First-principles data

[GW (G0W0 from PBE)] MgNa2Se2 in P-4m2, #115: calculated E_gap = 3.86 eV
[PBE+D3(BJ)] Bi4AuSn4Cu in C2, #5: calculated E_gap = 0.00 eV